Crystal & System & Functional & Remark & Result \\
\hline
reaction Ir(EtCp)(chd)* + H* → Ir(chd)* + EtCpH* on Ir(111) & EtCpH: 1-ethylcyclopentadiene, chd: 1,3-cyclohexadiene & optB88-vdW//rev-vdW-DF2 & this method puts whole depositions too far uphill & ΔE$_{r}$ (each adsorbed species calculated separately) -2.42 eV \\
MoF$_{4}$* on tetragonal MoSi$_{2}$(110) (Mo/Si termination) & - & rev-vdW-DF2 & - & change in zero-point energy upon adsorption 0.05 eV; net Bader charge of the adsorbate -1.10 e; adsorption-induced work function shift Δφ for a surface area of 1.25 nm² per adsorbate 0.49 eV; upper end of the adsorbate's harmonic vibrational spectrum 568 1/cm \\
CH$_{3}$NH$_{2}$ adspecies on the Al termination of Al$_{3}$Ta(110) & - & detailed balance with unit sticking on rev-vdW-DF2 & this method missed its lab check on binding energies & base-10 logarithm of the desorption rate constant in s⁻¹ at 200 °C 5.8; base-10 logarithm of the desorption rate constant in s⁻¹ at 300 °C 7.6; base-10 logarithm of the desorption rate constant in s⁻¹ at 400 °C 8.8 \\
regular-density glassy SiO$_{2}$ (structure created by bond switching) & one Ar atom, one amorphous cell, at its Si7O7 ring bottleneck, nearest atom 2.33 Å from the center in the gas-free matrix, minimum penetrant–matrix distance Ar–O 2.62 Å & PBE0-D3(BJ) on r2SCAN+rVV10 geometries & the same calculation in r2SCAN+rVV10 missed its lab check on average over such films; the glass is a bond-switching model & E$_{TS}$ − E$_{gas}$ for permeation (TS: highest point of the easiest path through the glass, gas: free-gas reference state) 1.03 eV; E$_{a}$ for diffusion (highest transition state on the easiest route through the glass vs. the most stable site) 1.15 eV \\